ZnSb2 (P21/c), electrons / r2SCAN+SOC (remark: The undoped crystal's own electrons and holes change the coefficient by 10 μV/K or more up to 10¹⁸ per cm³ at 600 K and up to 10¹⁹ at 900 K, and the second set's often at heavier doping and lower temperature too. Those values hang on the gap, and on giving electrons and holes the same relaxation time. r2SCAN usually makes a gap too narrow. HSE06 gives these bands a gap of 0.80 eV) / Seebeck coefficient at 300 K (doping 1e+18 per cm³): -382 μV/K / Seebeck coefficient at 300 K (doping 1e+19 per cm³): -223 μV/K / Seebeck coefficient at 300 K (doping 1e+20 per cm³): -109 μV/K / Seebeck coefficient at 300 K (doping 1e+21 per cm³): -29 μV/K
Ba2HoNbO6 (Fm-3m), holes / HSE / Seebeck coefficient at 300 K (doping 1e+18 per cm³): 744 μV/K / Seebeck coefficient at 300 K (doping 1e+19 per cm³): 546 μV/K / Seebeck coefficient at 300 K (doping 1e+20 per cm³): 349 μV/K / Seebeck coefficient at 300 K (doping 1e+21 per cm³): 162 μV/K
Bi₃InSe₆ (R3m, #160), valence-band holes / r2SCAN+SOC (remark: The undoped crystal's own electrons and holes change the coefficient by 10 μV/K or more up to 10¹⁸ per cm³ at 300 K, up to 10¹⁹ at 600 K and up to 10²⁰ at 900 K, and the second set's often at heavier doping and lower temperature too. Those values, of which some even have their sign reversed, hang on the gap, and on giving electrons and holes the same relaxation time. r2SCAN usually makes a gap too narrow. HSE06 gives these bands a gap of 0.30 eV) / Seebeck coefficient at 300 K (doping 1e+18 per cm³): 332 μV/K / Seebeck coefficient at 300 K (doping 1e+19 per cm³): 172 μV/K / Seebeck coefficient at 300 K (doping 1e+20 per cm³): 68 μV/K / Seebeck coefficient at 300 K (doping 1e+21 per cm³): 67 μV/K
Sn2O3 (R-3), holes / HSE06+SOC / Seebeck coefficient at 300 K (doping 1e+18 per cm³): 438 μV/K / Seebeck coefficient at 300 K (doping 1e+19 per cm³): 245 μV/K / Seebeck coefficient at 300 K (doping 1e+20 per cm³): 88 μV/K / Seebeck coefficient at 300 K (doping 1e+21 per cm³): 30 μV/K
pyrochlore bismuth stannate, electrons in the conduction band / r2SCAN+SOC / Seebeck coefficient at 300 K (doping 1e+18 per cm³): -398 μV/K / Seebeck coefficient at 300 K (doping 1e+19 per cm³): -208 μV/K / Seebeck coefficient at 300 K (doping 1e+20 per cm³): -67 μV/K / Seebeck coefficient at 300 K (doping 1e+21 per cm³): -69 μV/K
MgTa₂O₆ (magnesium tantalate) (Pbcn, #60), valence-band holes / HSE06+SOC (remark: The holes are so heavy that they may hop rather than move in bands, which the calculation assumes) / Seebeck coefficient at 300 K (doping 1e+18 per cm³): 744 μV/K / Seebeck coefficient at 300 K (doping 1e+19 per cm³): 546 μV/K / Seebeck coefficient at 300 K (doping 1e+20 per cm³): 352 μV/K / Seebeck coefficient at 300 K (doping 1e+21 per cm³): 181 μV/K
trigonal tellurium (P3₁21, #152), valence-band holes / HSE06+SOC / Seebeck coefficient at 300 K (doping 1e+18 per cm³): 318 μV/K / Seebeck coefficient at 300 K (doping 1e+19 per cm³): 150 μV/K / Seebeck coefficient at 300 K (doping 1e+20 per cm³): 104 μV/K / Seebeck coefficient at 300 K (doping 1e+21 per cm³): 46 μV/K
K₃NaP₂O₆F₂ (P3̄m1, #164), valence-band holes / r2SCAN+SOC / Seebeck coefficient at 300 K (doping 1e+18 per cm³): 664 μV/K / Seebeck coefficient at 300 K (doping 1e+19 per cm³): 465 μV/K / Seebeck coefficient at 300 K (doping 1e+20 per cm³): 269 μV/K / Seebeck coefficient at 300 K (doping 1e+21 per cm³): 102 μV/K
Bi₃AsS₆ (Cmc2₁, #36), valence-band holes / HSE06+SOC / Seebeck coefficient at 300 K (doping 1e+18 per cm³): 662 μV/K / Seebeck coefficient at 300 K (doping 1e+19 per cm³): 464 μV/K / Seebeck coefficient at 300 K (doping 1e+20 per cm³): 268 μV/K / Seebeck coefficient at 300 K (doping 1e+21 per cm³): 83 μV/K
Nb₃TeCl₇ (P3̄m1, #164), electrons in the conduction band / HSE06+SOC (remark: The electrons are so heavy that they may hop rather than move in bands, which the calculation assumes) / Seebeck coefficient at 300 K (doping 1e+18 per cm³): -748 μV/K / Seebeck coefficient at 300 K (doping 1e+19 per cm³): -550 μV/K / Seebeck coefficient at 300 K (doping 1e+20 per cm³): -352 μV/K / Seebeck coefficient at 300 K (doping 1e+21 per cm³): -156 μV/K
Hg₂ZnS₃ (P3m1, #156), valence-band holes / r2SCAN+SOC (remark: The undoped crystal's own electrons and holes change the coefficient by 10 μV/K or more up to 10¹⁹ per cm³ at 600 K and up to 10¹⁹ at 900 K, and the second set's often at heavier doping and lower temperature too. Those values, of which some even have their sign reversed, hang on the gap, and on giving electrons and holes the same relaxation time. r2SCAN usually makes a gap too narrow. HSE06 gives these bands a gap of 0.97 eV) / Seebeck coefficient at 300 K (doping 1e+18 per cm³): 552 μV/K / Seebeck coefficient at 300 K (doping 1e+19 per cm³): 356 μV/K / Seebeck coefficient at 300 K (doping 1e+20 per cm³): 171 μV/K / Seebeck coefficient at 300 K (doping 1e+21 per cm³): 40 μV/K
KY₂CuS₄ (Cmcm, #63), electrons in the conduction band / r2SCAN+SOC / Seebeck coefficient at 300 K (doping 1e+18 per cm³): -490 μV/K / Seebeck coefficient at 300 K (doping 1e+19 per cm³): -295 μV/K / Seebeck coefficient at 300 K (doping 1e+20 per cm³): -123 μV/K / Seebeck coefficient at 300 K (doping 1e+21 per cm³): -25 μV/K
GeAs2Se4 (R-3m), holes / r2SCAN+SOC (remark: The undoped crystal's own electrons and holes change the coefficient by 10 μV/K or more up to 10¹⁸ per cm³ at 600 K and up to 10¹⁹ at 900 K, and the second set's often at heavier doping and lower temperature too. Those values hang on the gap, and on giving electrons and holes the same relaxation time. r2SCAN usually makes a gap too narrow. HSE06 gives these bands a gap of 0.75 eV) / Seebeck coefficient at 300 K (doping 1e+18 per cm³): 565 μV/K / Seebeck coefficient at 300 K (doping 1e+19 per cm³): 369 μV/K / Seebeck coefficient at 300 K (doping 1e+20 per cm³): 188 μV/K / Seebeck coefficient at 300 K (doping 1e+21 per cm³): 70 μV/K
InVO₄ (indium vanadate) (I4₁/amd, #141), valence-band holes / HSE06+SOC / Seebeck coefficient at 300 K (doping 1e+18 per cm³): 676 μV/K / Seebeck coefficient at 300 K (doping 1e+19 per cm³): 478 μV/K / Seebeck coefficient at 300 K (doping 1e+20 per cm³): 282 μV/K / Seebeck coefficient at 300 K (doping 1e+21 per cm³): 105 μV/K
Ba₂GaSnAs (P2₁/m, #11), valence-band holes / r2SCAN+SOC (remark: The undoped crystal's own electrons and holes change the coefficient by 10 μV/K or more up to 10¹⁹ per cm³ at 300 K, up to 10²⁰ at 600 K and up to 10²⁰ at 900 K, and the second set's often at heavier doping and lower temperature too. Those values hang on the gap, and on giving electrons and holes the same relaxation time. r2SCAN usually makes a gap too narrow. HSE06 gives these bands a gap of 0.22 eV) / Seebeck coefficient at 300 K (doping 1e+18 per cm³): 36 μV/K / Seebeck coefficient at 300 K (doping 1e+19 per cm³): 97 μV/K / Seebeck coefficient at 300 K (doping 1e+20 per cm³): 63 μV/K / Seebeck coefficient at 300 K (doping 1e+21 per cm³): 9 μV/K
post-aragonite strontium carbonate, valence-band holes / r2SCAN+SOC / Seebeck coefficient at 300 K (doping 1e+18 per cm³): 625 μV/K / Seebeck coefficient at 300 K (doping 1e+19 per cm³): 427 μV/K / Seebeck coefficient at 300 K (doping 1e+20 per cm³): 236 μV/K / Seebeck coefficient at 300 K (doping 1e+21 per cm³): 89 μV/K